We ran TASK on r2SCAN geometries on InSb (F-43m) with Te on 3.12% of the Sb sites (4.5×10²⁰ cm⁻³) (periodic array of neutral dopants, at the undoped r2SCAN+rVV10 lattice, no spin-orbit coupling) (remark: the same calculation in HSE06 missed its lab check) and found that its calculated change in Eg on adding as many electrons to the undoped host in jellium is -0.009 eV.
We ran HSE06 on r2SCAN geometries on InN (P63mc) with Si on 6.25% of the In sites (2.0×10²¹ cm⁻³) (periodic array of neutral dopants, at the undoped r2SCAN lattice, no spin-orbit coupling) (remark: this method missed its lab check) and found that its calculated change in Eg on adding as many electrons to the undoped host in jellium is -0.182 eV, its upward shift of the absorption onset energy (pristine host, same electron density, uniform neutralising background) is 2.281 eV, its Drude effective mass of the pure host with as many conduction electrons on a homogeneous positive background is 0.514 m_0 and its unscreened plasma energy ħω_p of the undoped host at the same electron density in jellium is 2.32 eV.
When MgZnO2 (Pmc21) with Ga on 12.5% of the Zn sites (2.6×10²¹ cm⁻³) (ordered alloy, periodic array of neutral dopants, at the undoped r2SCAN lattice, no spin-orbit coupling) is calculated with TASK on r2SCAN geometries (remark: the same calculation in HSE06 missed its lab check), the calculated change in Eg on adding as many electrons to the undoped host in jellium is -0.184 eV, the upward shift of the absorption onset energy (pristine host, same electron density, uniform neutralising background) is 1.350 eV, the Drude effective mass of the pure host with as many conduction electrons on a homogeneous positive background is 0.593 m_0 and the unscreened plasma energy ħω_p of the undoped host at the same electron density in jellium is 2.48 eV.
When InN (space group P6_3mc) doped with 8.9×10²⁰ cm⁻³ of Si replacing 2.78% of the In atoms (periodic dopants in charge state q = 0, undoped lattice parameters from r2SCAN, w/o SOC) is calculated with TASK on r2SCAN geometries (remark: the same calculation in HSE06 missed its lab check), the calculated change in Eg on adding as many electrons to the undoped host in jellium is -0.047 eV, the upward shift of the absorption onset energy (pristine host, same electron density, uniform neutralising background) is 1.662 eV, the Drude effective mass of the pure host with as many conduction electrons on a homogeneous positive background is 0.391 m_0 and the unscreened plasma energy ħω_p of the undoped host at the same electron density in jellium is 1.77 eV.